[r2SCAN+D3(BJ)] C22H12N2O2S (P-1), at 3 GPa (remark: doubtful): me* = 3.60 m_e
[PBEsol] RbPbCl3 (R-3): me* = 0.81 m_e
[HSE06] B7As3Sb4 (R3), -3.6% biaxial strain in the (0001) plane, other dimensions held: me* = 0.32 m_e
[PBEsol] Cs2TaOCl5 (I4mm, #107): me* = 1.49 m_e
[HSE06] α-cristobalite GeO2 (P41212), -0.8% uniaxial strain along [110]: me* = 0.44 m_e
[rVV10] C5H9NO6S (P-1, #2), +3% axial strain in the [001] direction (remark: doubtful): me* = 4.37 m_e
[r2SCAN] Ba2MgSe2F2 (P-4m2): me* = 0.39 m_e
[LDA] Sr4PbTe5 (I4/mmm, #139): me* = 0.16 m_e
[HSE06] ZnInGaSe3Te (P1), +1.2% uniaxial strain along [100]: me* = 0.16 m_e
[rVV10] C7H6Cl4N2O2 (Cc, #9): me* = 3.36 m_e
[r2SCAN] Pb4AgAuO6 (Cmcm, #63), under 20 GPa pressure: me* = 0.22 m_e
[r2SCAN] MgHg2S2Se (Cmc2_1, #36): me* = 0.12 m_e
[r2SCAN+D3(BJ)] Al2SnI6 (R3, #146) (remark: doubtful): me* = 1.47 m_e
[r2SCAN] In2AlP3 (Imm2, #44): me* = 0.13 m_e
[HSE06+D3] YBr3 (yttrium(III) bromide) (R-3, #148): me* = 1.71 m_e
[r2SCAN+D3(BJ)] C6H6B2F2O4 (P-1, #2): me* = 1.17 m_e